Task: estimate the LAK result for an atomically thin sheet of Sb4S3Te3 (+2% biaxial strain in its plane) (remark: doubtful).
Answer: electron affinity 5.1 eV

Task: estimate the DFT (r2SCAN) result for an atomically thin sheet of Bi3SbTe6 (-1.2% biaxial strain in its plane).
Answer: electron affinity 4.0 eV

Task: estimate the hybrid DFT (HSE06) result for an atomically thin sheet of ScFeCl6 (-1% biaxial strain in its plane).
Answer: electron affinity 5.6 eV

Q: What does DFT (PBEsol) give for an atomically thin sheet of BiSbSeTe2 (+4.5% uniaxial strain in its plane, at right angles to a shortest lattice vector)?
A: The electron affinity is 4.8 eV.

Q: What does PBE0@PBE give for an atomically thin sheet of indium monosulfide (-0.75% biaxial strain in its plane)?
A: The electron affinity is 3.7 eV.

Q: What does DFT (LDA) give for a sheet of Sn3SO6?
A: The electron affinity is 3.6 eV.

Task: estimate the AM05 result for an atomically thin sheet of tungsten diselenide.
Answer: electron affinity 3.5 eV

Q: What does DFT (PBE) give for an atomically thin sheet of BiSbS3 (remark: doubtful)?
A: The electron affinity is 5.3 eV.

Task: estimate the RPBE result for an atomically thin sheet of YInTe2Cl2 (remark: doubtful).
Answer: electron affinity 3.7 eV

Task: estimate the PBE0@PBE result for an atomically thin sheet of InGaS2 (on the lattice of InGaSe2).
Answer: electron affinity 4.4 eV

Q: What does DFT (PBEsol) give for a sheet of MgB2H8?
A: The electron affinity is 3.1 eV.

Q: What does DFT (r2SCAN) give for a sheet of HfPtSe4?
A: The electron affinity is 4.7 eV.

Q: What does HSE06@PBE give for an atomically thin sheet of magnesium iodide (-0.8% uniaxial strain in its plane, at right angles to a shortest lattice vector)?
A: The electron affinity is 2.3 eV.

Q: What does DFT (PBEsol) give for an atomically thin sheet of SnSSe?
A: The electron affinity is 5.2 eV.

Task: estimate the DFT (r2SCAN) result for a sheet of GaI3 (on the lattice of InI3).
Answer: electron affinity 4.8 eV

Task: estimate the revPBE+D3(BJ) result for a sheet of Al2SeS (remark: doubtful).
Answer: electron affinity 3.9 eV

Q: What does DFT (PBE) give for a sheet of Bi2ScSbSe2Te4 (+6% biaxial strain in its plane) (remark: doubtful)?
A: The electron affinity is 5.0 eV.

Q: What does HSE06@PBE give for a sheet of BiAsSe2Te (remark: doubtful)?
A: The electron affinity is 4.7 eV.

Task: estimate the DFT (r2SCAN) result for an atomically thin sheet of cadmium iodide.
Answer: electron affinity 3.8 eV

Q: What does DFT (PBE) give for an atomically thin sheet of vanadium disulfide?
A: The electron affinity is 5.9 eV.

Task: estimate the DFT (PBEsol) result for an atomically thin sheet of Zr2S3Se.
Answer: electron affinity 5.7 eV

Task: estimate the PW91 result for an atomically thin sheet of PtSSe (remark: doubtful).
Answer: electron affinity 4.5 eV

Task: estimate the DFT (PBEsol) result for an atomically thin sheet of tungsten ditelluride (+0.8% biaxial strain in its plane).
Answer: electron affinity 3.7 eV

Task: estimate the revPBE+D3(BJ) result for an atomically thin sheet of Bi5SbSeTe8 (-2% biaxial strain in its plane).
Answer: electron affinity 4.2 eV

Task: estimate the DFT (PBE) result for an atomically thin sheet of CPH6F (remark: doubtful).
Answer: electron affinity 2.3 eV

Task: estimate the DFT (r2SCAN) result for a sheet of BSb.
Answer: electron affinity 4.2 eV

Task: estimate the RPBE result for an atomically thin sheet of HfPtS4 (+0.5% biaxial strain in its plane).
Answer: electron affinity 5.2 eV

Task: estimate the HSE06@PBE result for an atomically thin sheet of zirconium nitride bromide (+1% biaxial strain in its plane).
Answer: electron affinity 4.0 eV

Q: What does WC give for an atomically thin sheet of ZrSSe (-0.8% biaxial strain in its plane)?
A: The electron affinity is 5.2 eV.

Task: estimate the SCAN result for an atomically thin sheet of In2TeSe.
Answer: electron affinity 3.8 eV

Task: estimate the DFT (r2SCAN) result for an atomically thin sheet of PtPdSe2S2 (+1.5% uniaxial strain along a shortest lattice vector) (remark: doubtful).
Answer: electron affinity 4.5 eV

Q: What does PBE+D3(BJ) give for an atomically thin sheet of BiSbTe3?
A: The electron affinity is 4.3 eV.